- GaAs(111)B [F-43m]/GaGeTe(0001) [R-3m] junction: r2SCAN+rVV10 work of interfacial separation 0.362 J m⁻², minimum distance across the interface d_min 2.72 angstrom, interface dipole 0.895 eV
- Os3Al/a-ZrO2 stack: r²SCAN (remark: a learned potential made the glass; this method failed a lab check: effective work function on HfO₂) WF_eff 4.19 eV